Calculated properties

1. Sr3CaH6F2 in Pm: DFT (r2SCAN) ρ_calc 3.35 g cm⁻³, ΔE vs. competing phases 22 meV/atom, atomization energy per atom 3.47 eV per atom
2. ScAg3Sb2 in R-3m: r²SCAN+rVV10 ρ_calc 7.24 g cm⁻³, ΔE vs. competing phases 193 meV/atom, atomization energy per atom 3.40 eV per atom, N(EF) 0.24 per eV per atom
3. Ru6Si in P21/m: DFT (r2SCAN) ρ_calc 11.37 g cm⁻³, ΔE vs. competing phases 35 meV/atom, atomization energy per atom 6.22 eV per atom, N(EF) 0.65 per eV per atom
4. monoclinic tungsten(IV) oxide: r²SCAN+U ρ_calc 10.46 g cm⁻³; vs observed: density 10.8 g/cm³
5. CaNiIn2O5 in Cmcm: r²SCAN+U ρ_calc 5.81 g cm⁻³, ΔE vs. competing phases 225 meV/atom
6. SrCaNi2O4 in I4/mmm, no spin: DFT (r2SCAN) ρ_calc 5.34 g cm⁻³, atomization energy per atom 5.09 eV per atom, N(EF) 0.573 per eV per atom
7. SnSi6 in P6_3/mmc: DFT (r2SCAN) ρ_calc 3.28 g cm⁻³, ΔE vs. competing phases 211 meV/atom, atomization energy per atom 4.26 eV per atom, N(EF) 0.09 per eV per atom
8. FePO4 (ferric orthophosphate) in C222_1: r²SCAN+U ρ_calc 2.70 g cm⁻³, ΔE vs. competing phases 27 meV/atom; vs observed: FePO4 (phase not stated): density 3.04 g/cm³
9. NiFeAl2S5 in P6_3/mmc: r²SCAN+rVV10 ρ_calc 3.17 g cm⁻³, ΔE vs. competing phases 136 meV/atom, atomization energy per atom 4.43 eV per atom, N(EF) 0.27 per eV per atom
10. LiCo3Fe7GeO16 in R3m: r²SCAN+U ρ_calc 5.02 g cm⁻³, ΔE vs. competing phases 59 meV/atom
11. AlF3 (aluminium trifluoride) in Fd-3m: DFT (r2SCAN) ρ_calc 2.49 g cm⁻³, ΔE vs. competing phases 20 meV/atom, atomization energy per atom 5.41 eV per atom; vs observed: AlF3 (R-3c): density 3.197 g/cm³ (293 K), cohesive energy 2067.5 kJ/mol (298.15 K, enthalpy of atomisation at 298 K)
12. Co3Pd9Te8 in C2: DFT (r2SCAN) ρ_calc 8.56 g cm⁻³, ΔE vs. competing phases 76 meV/atom, atomization energy per atom 3.71 eV per atom, N(EF) 0.45 per eV per atom